amorphous HfO₂ with 6.7 OH groups/nm², O atom (in CO2; bonded to C; accepting an H bond from O) of reacted CO2 (turned into CHO3 (with OH from the slab, on Hf)), surface coverage 0.84 nm⁻² / r2SCAN on r2SCAN+rVV10 geometries (remark: one small patch, and a learned potential made the glass; other products may be lower) / Q_Bader of O (ground state) -1.25 e / QTAIM charge of O in the presence of the core hole, including the hole's charge -0.70 e / gain in QTAIM electron population of the adsorbate due to the core hole (exaggerates the charge transfer) 0.32
gas-phase ion-pair formation e⁻ + P(tBu)Cl2 → PCl2⁻ + tBu⁺ + e⁻ / PBE0-D3(BJ)//ωB97X-D3(BJ) (remark: not checked against measurements) / 0 K thermochemical threshold energy 7.85 eV
gaseous Mg(OAc), name: (acetato)magnesium / ωB97M-V//ωB97X-D3(BJ) (remark: not checked against measurements) / IE_v 6.77 eV / adiabatic ionisation energy 6.62 eV / EA (vertical) 0.83 eV / adiabatic electron affinity Eea 1.00 eV / VDE of the anion 1.15 eV
Ag adatom on a freestanding 2H-WS₂ monolayer / dielectric-dependent range-separated hybrid r2SCAN (remark: a charge is only barely stable) / highest thermodynamically stable charge state 1 e / lower limit of the stable charge-state range -1 e
hydroxylated monoclinic ZrO2(-111), with 4.5 bridging OH per nm², tetrakis(dimethylamido)hafnium adsorbed on a full inhibitor layer of aniline (bound by aniline + OH* → C6H6N* + H2O; 2.3 per nm²), less one molecule per cell,, 1.33 nm² cell / transition-state theory on optB88-vdW//r2SCAN+rVV10 (remark: not checked against measurements; with estimated vibrations) / molecular desorption activation energy from the local Arrhenius slope at 250 °C 1.22 eV / log10 of the molecular desorption rate constant in s⁻¹ at 150 °C 4.5 / log10 of the molecular desorption rate constant in s⁻¹ at 250 °C 7.3 / log10 of the molecular desorption rate constant in s⁻¹ at 350 °C 9.2
substitutional P on the Si site at the Si-terminated CoSi₂(111)/Ru(0001) coincidence interface, on the Si site 2.5 Å from the interface, 1 solute atom per 0.86 nm², 7:13 surface cell match, 5.2° rotation, Ru strained by 2% and 2% / r2SCAN meta-GGA (remark: not checked against measurements; an idealized interface, with no sites tried inside the Ru) / segregation energy E_seg (zero: solute substituting in bulk CoSi₂, negative: bound) 0.11 eV
F_O in amorphous In-Ga-Zn-O (In:Ga:Zn = 1:2:1), for EF at the conduction band minimum and ½F₂ and ½O₂ reservoirs, at the oxygen site formerly bound to gallium at 1.82 and 1.90 Å and indium at 2.20 Å / HSE06 (relaxed in HSE06) (remark: a learned potential made the glass; not checked against measurements; one site in one model; the ion has left its site, so it's more like an interstitial near a neutral vacancy) / energy of formation for charge state -1 0.59 eV
the reaction CCHCHCHC* → CCHCHCC* + H* on Al/Rh-terminated RhAl(110) / rev-vdW-DF2 / r(C···H) of the scissile bond in the transition structure 1.45 angstrom / TS imaginary mode frequency with a frozen slab (absolute value) 723 cm^-1 / transition-state net Bader charge of the adsorbate -1.56 e / ZPVE correction to the forward barrier height -0.17 eV
neutral As atom interacting with a neutral I atom in vacuum, lowest unrestricted SCF solution located / scalar-relativistic Hartree-Fock (remark: unlike r2SCAN's) / net number of unpaired spins at a separation of 0.35 Å 2 / net number of unpaired spins at a separation of 0.4 Å 2 / net number of unpaired spins at a separation of 0.45 Å 4
gas-phase reaction Mg(SH)2 → Mg(SH) + SH / PBE0-D3(BJ) (remark: not checked against measurements) / BDE_298 335.7 kJ/mol / reaction entropy at 298 K and 1 bar 134 J/(mol K)
bare α-Al2O3(0001), O atom (bonded to C and Si; one of 3 alike) of intact adsorbed Si(OEt)4, coverage 0.73 per nm² / HSE06 ΔSCF on r2SCAN+rVV10 geometries (remark: not checked against measurements) / ΔBE(O 1s) vs. O bonded to C and Si in TEOS(g) 0.46 eV
hydrolysis in liquid water of the Si–C linkage of a Si(OSiH₃)₃-CH₃ cluster representing a low-dielectric-constant organosilicate, model with 3 extra explicit waters, reacting associatively in pure water / DLPNO-CCSD(T)/CBS//B3LYP-D4 plus ωB97M-V/SMD solvation (remark: this method missed its lab check) / ΔGRC relative to isolated reactants (T = 25 °C) 29.9 kJ/mol / Gibbs free energy of the first transition state (Si-O bond formation and 2 H transfers) relative to the separated reactants at 25 °C 132.0 kJ/mol / G(TS2) − ΣG(isolated reactants) for Si–C bond breaking with H transfer at 25 °C 220.9 kJ/mol / Gibbs energy ΔG of the post-reactive complex relative to the reactants at infinite separation (25 °C) -64.7 kJ/mol
non-crystalline InGaZnO₄, O atom (bonded to 2 In, 1 Ga and 1 Zn; 2.90 Å from the defect) at an O vacancy (charge 0; the missing O was bonded to 3 In and 1 Ga; nearest metals In at 1.5 Å, In at 2.1 Å, Ga at 2.5 Å, In at 2.8 Å and Ga at 3.5 Å) / r2SCAN meta-GGA (remark: such values missed their lab check; a learned potential made the glass) / C_Q (e²qQ/h) of ¹⁷O -3.73 MHz / EFG asymmetry parameter η 0.35
gaseous LuF, name: lutetium monofluoride / binary-encounter-Bethe (BEB) theory on Hartree-Fock orbitals with an ωB97M-V threshold (remark: not checked against measurements; Hartree-Fock's electronic state may differ from DFT's) / total electron ionization (EI) cross-section maximum 5.61 Å² / electron energy at which the ionization cross section peaks 71 eV
loss of one H atom from adsorbed CCHCHCHCHC to the Ru(101̄1) surface, leaving CCHCHCCHC* and H* / optB88-vdW//rev-vdW-DF2 (remark: the same calculation in rev-vdW-DF2 missed its lab check) / activation barrier relative to the adsorbed reactant 0.28 eV
hcp Ru(0001) / P-3m1 Pt2Al3(11-20) junction, bottom-to-top order, commensurate at 12:2 surface unit cells, ≤2.1% strain, close-packed directions aligned / r2SCAN + Landauer transport (remark: this method missed its lab check on sharp joins of pure metals; an idealized interface) / ASR (area-specific resistance) 2.44 fΩ m² / R̄ (incident from bottom Ru) 84.2 % / averaged electron reflection probability from the overlying Pt₂Al₃ side 45.1 % / Landauer–Büttiker conductance per unit area 0.2652 ×10¹⁵ S/m²
amorphous oxide with a metal composition of In:Ga:Zn = 1:3:2, O atom (bonded to 2 Ga and 1 Zn; 3.16 Å from the defect) at an O vacancy holding one H (charge -1; as H on metal; the missing O was bonded to 1 In, 1 Ga and 2 Zn; nearest metals Zn at 1.4 Å, Ga at 1.6 Å, Zn at 2.3 Å, In at 2.4 Å and Ga at 3.4 Å) / r2SCAN meta-GGA (remark: not checked against measurements; a learned potential made the glass; it may ionize in a larger cell; metals trap two of the electrons, and in HSE06 such forms are almost never as stable as charge +1; without the cell's charged background, about 0.2 eV higher per unit of positive charge; with the core hole its sign may differ) / initial-state O 1s core-level binding energy shift relative to the O average in the defect-free film 0.01 eV / O 1s binding energy shift without final-state effects, relative to the same atom in the absence of the defect -0.22 eV
antipolar orthorhombic (Pbca) ZrO2 with Si on 6.25% of the cation sites, clamped to the polar phase's (001) plane at 0% biaxial strain, in its own lowest orientation, one quasi-random Zr30Si2O64 cell / HSE06 on r2SCAN+rVV10 geometries (remark: not checked against measurements) / energy relative to the monoclinic film 76.0 meV per formula unit
perovskite SrTiO3 with 4 Ba for Sr in 8 formula units, one quasi-random cell, (001) film clamped to the lattice of LaNiO3, space group P42mc, pseudocubic axes a ≤ b / DFT (PBEsol) (remark: not checked against measurements; functionals give different forms of the perovskite cell; for one orientation of the dopants; the cell is polar, so this may be a frozen ferroelectric's response; omits the quantum motion that keeps real SrTiO3 non-polar; includes local shifts around the defects) / ionic polarization calculated from formal charges 47.6 μC/cm²
otherwise clean Si(001)-2×1, with one As atom in the nearest like top site that isn't bonded to the site, reaction Cl* + H* → HCl(g) (recombinative desorption) at the two atoms of one dimer (Si-Cl and Si-H), 2.36 nm² cell / HSE06-D3(BJ)//r2SCAN+rVV10 (remark: r2SCAN+rVV10 missed its lab check on barriers; the saddle may be that of another motion) / activation energy Ea 2.71 eV / activation energy of the reverse reaction starting from the adsorbed products 0.05 eV / overall activation energy, largest rise from any state to a later one, with desorption included 2.89 eV
gas-phase dissociative electron attachment e⁻ + GaMe2(OH2) → GaMe(OH2)⁻ (as loosely held pieces) + CH3 / PBE0-D3(BJ)//ωB97X-D3(BJ) (remark: not checked against measurements) / 0 K thermochemical threshold energy 1.38 eV
SiF dissociation step on Co/Si-terminated CoSi(100) (SiF(a) → F(a) + Si(a)) / r2SCAN+rVV10//rev-vdW-DF2 (remark: not checked against measurements; the slab's lower magnetic state isn't used) / reaction energy E_rxn, non-interacting separate adsorbates 0.15 eV
Si-terminated hexagonal MoSi₂(101̄1) surface with a layer of adsorbed N atoms, in-plane cell area 1.07 nm² / RPBE//rev-vdW-DF2 (remark: not checked against measurements; the surface itself rearranges) / E_f per adsorbate at 14.1 nm⁻² (average, referenced to N₂(g)) -0.51 eV
near-interfacial H_i defect in an a-ZrO₂/a-Al₂O₃ stack, host a-ZrO₂, depth from interface 1: 2.8 Å, bonded neighbors: 1 O at q = +1, 2 Zr at q = -1, Fermi level: VBM of a-ZrO₂, reservoir: H₂ molecules / HISS (remark: one site in one model; not checked against measurements) / formation energy for a defect charge of -1 4.97 eV
wurtzite AlN with Si on 4.17% of the cation sites and C on 4.17% of the anion sites, stress-free, one quasi-random Al46Si2C2N46 cell / r2SCAN meta-GGA / longitudinal acoustic velocity along c (open circuit) 11.20 km s⁻¹
TiN (100), bare, reaction RuO4 → RuO3* + O* at a full inhibitor layer of butanal (bound by butanal → C4H7O* + ½ H2; 5.6 per nm²), in-plane cell area 1.78 nm², pressure of the gas 10 Pa / transition-state theory on optB88-vdW//r2SCAN+rVV10 (remark: not checked against measurements; a higher saddle may lie on the way; each molecule is taken to wait as the bound ion; from a constrained structure, not a true saddle; its electronic state is in doubt; the adsorbed precursor is ionized, so this holds only at about one per cell; the inhibitors move aside, over an unknown barrier; the top may be a constrained point on the way into the layer; with estimated vibrations) / activation energy for reaction out of the adsorbed state from the Arrhenius equation at 250 °C 0.92 eV / decadic logarithm of the rate coefficient in s⁻¹ for reaction out of the adsorbed state at 250 °C 3.2
Si(100)-(2×1) with one OH and one H on each dimer, all OH on the same side of the dimer row, after replacing 2.5 OH per nm² by Cl, surface area of 1.18 nm² per cell / rev-vdW-DF2//r2SCAN+rVV10 (remark: r2SCAN+rVV10 missed its lab check on level shifts) / modification-induced vacuum level shift, measured against the potential deep inside the slab 0.73 eV
the gas-phase dissociative ionization e⁻ + GaH(NH2) → GaH + NH2⁺ + 2 e⁻ / CCSD(T)//ωB97X-D3(BJ) (remark: not checked against measurements) / 0 K thermochemical threshold energy 13.29 eV
a free-standing (112) film of 8 cation layers cut from anatase (I41/amd) TiO2, bare / HSE06 on r2SCAN+rVV10 geometries (remark: not checked against measurements; these methods wrongly put other TiO2 phases below rutile) / energy difference ΔE relative to the bulk tetragonal rutile (P42/mnm) phase 106.5 meV per cation / parent-crystal energy referenced to the bulk P42/mnm rutile phase -91.7 meV per cation
a regular Ge-Ge bond near the interface of GeO2 on Ge(001), 1.1 Å into the Ge from interface 1, total charge 0, reaction: among the atoms of Ge-Ge + NH3, a step that breaks Ge-Ge, Ge-Ge, Ge-N and N-H and forms Ge-H, Ge-N and Ge-H / RPBE (remark: one path at one site in one model; a more direct path may be much lower; not checked against measurements) / ETS relative to neutral site + NH₃(g) 3.53 eV
the gas-phase dissociative ionization e⁻ + B(OiPr)2 → B(OiPr) + OiPr⁺ (rearranged) + 2 e⁻ / B2GP-PLYP-D3(BJ)//ωB97X-D3(BJ) (remark: not checked against measurements) / 0 K thermochemical threshold energy 9.35 eV
C (Fd-3m), Zn on C's site, charge +1, 3 unpaired electrons, no free-carrier scattering / r2SCAN + T-matrix and Boltzmann transport (remark: this method missed its lab check on dopants that give free carriers; leaves out scattering by the defect's spin or reorientation; rough, as it's largely extrapolated to long waves) / kL (300 K, defect conc. 1e21 cm⁻³) 166 W/(m·K)